First-principles data

When the (100) surface of BaCu2HfSe4 [I222] (12.6 Å film) is calculated with r2SCAN, the theoretical lowest direct band-gap energy E_dir is 1.589 eV.
We ran HSE06 on Al₃GaN₂P₂ (010) [Cm, monoclinic] (thickness t = 8.6 Å) and found that its theoretical lowest direct band-gap energy E_dir is 1.941 eV.
We ran N12 on SnK₂Br₄ (100) [C2/m, monoclinic] (thickness t = 12.4 Å) and found that its theoretical lowest direct band-gap energy E_dir is 3.027 eV.
We ran HSE06 on the (0001) surface of Ba3CrN3 [P63/m] (5.4 Å film) and found that its theoretical lowest direct band-gap energy E_dir is 0.588 eV.